DFT results

crystal & space group & case & functional & result \\
\hline
ordered AlP0.8As0.2 (100) & I-4 & film thickness 4.4 Å & revPBE & calculated minimum direct band gap 1.046 eV \\
YScInN3 & Imm2 & - & DFT-r2SCAN & calculated largest Eg near the Fermi energy 1.631 eV; calculated HOMO-LUMO energy gap ΔEHL 1.631 eV \\